Simulation summary

InGa6As5Bi2 [Imm2], (001)-plane biaxial strain: +1.5% / PET-MAD-S 1.6 (machine-learned potential) / energy relative to the unstrained cell 3.088 meV/atom / mean in-plane stress, positive in tension 1.258 GPa
β-AlAgO2, [010] axis strained uniaxially by +1.5% / PET-MAD-S 1.6+D3(BJ) (machine-learned potential) / energy relative to the unstrained cell 0.906 meV/atom / uniaxial stress, positive in tension 1.493 GPa